DFT results

Compound  Space group  Method  Remark  Density of states within about 0.2 eV of the Fermi level [states/eV per atom]
NiCoO2  R-3m  DFT (PBEsol)  doubtful  0.444